First-principles data

HSE06 predicts that C on O's site near the interface of amorphous HfO2 on amorphous In3GaZn2O8 (0.5 Å into the amorphous In3GaZn2O8 from interface 1) (remark: one site in one model; one charge is only metastable; the glass itself may hold the carrier; this method missed its lab check) has a trap energy ET − EV for the -1/-2 transition, with respect to the a-In₃GaZn₂O₈ valence band of 2.85 eV.
TASK predicts that N-on-O substitutional defect near the amorphous Al₂O₃/amorphous In₃GaZn₂O₈ heterointerface (2.4 Å from interface 1 in a-In₃GaZn₂O₈, coordinated by 2 Ga and 1 Zn) (remark: one site in one model; the glass itself may hold the carrier; includes a wider rearrangement of the stack; not converged with the cell's size; its depth differs with its charge; the same calculation in HSE06 missed its lab check) has a trap energy ET − EV for the +5/0 transition, with respect to the a-In₃GaZn₂O₈ valence band of 0.94 eV.